First-principles data

formula	system	method	remark	net spin within the atom's Voronoi cell [electrons]	integrated s spin density inside the atomic PAW sphere [electrons]	local p-channel spin population (PAW-sphere projection) [electrons]	integrated d spin density inside the atomic PAW sphere [electrons]
Si	B interstitial, charge 0, spin 1/2, about Cs symmetry, nucleus: Si with 1 B at 2.02 Å and 3 Si at 2.35 to 2.38 Å, 2.02 Å from the atom with the most spin	HSE	this charge is never the stable one	0.012	0.002	-0.004	0.005